Crystal	System	Functional	Remark	Change in apparent activation energy relative to the clean surface, both measured from the gas phase [eV]
dissociation of adsorbed CH3CH2I into adsorbed CH3CHI and H on CH2CHCHCH2-precovered Mo(110) (1.8 CH2CHCHCH2 per nm²)	simulation cell of 1.12 nm² in the surface plane	optB88-vdW//rev-vdW-DF2	the same calculation in rev-vdW-DF2 missed its lab check on clean surfaces' barriers; the layer has a lower arrangement that the search missed; the clean surface's value is doubtful; only an estimate, as no saddle converged; a reactant or product has no intact minimum; further bonds break past the saddle	-0.09
the reaction RuCl2(CO)3* + B* → RuCl(CO)3* + BCl* on Ru(0001) precovered with 23.9 B per nm²	1.59 nm² cell	rev-vdW-DF2	this method missed its lab check on clean surfaces' barriers; the barrier may be too high, as the path starts above the reactants' lowest state; the surface itself rearranges; the layer rearranges into a higher form than its reference, and a lower one may exist; the search may have missed a lower arrangement of the layer; the clean surface's cell may differ in width	3.25
the reaction Ir(cod)(Cp)* → Ir(Cp)* + cod* on Ir(111) precovered with 1.2 (Cp) per nm²	1.61 nm² cell, cod: 1,5-cyclooctadiene	RPBE//rev-vdW-DF2	a stray imaginary mode, so a lower structure may lie near; DFT didn't follow the whole path; it binds differently on the clean surface; the clean surface's value is doubtful	0.68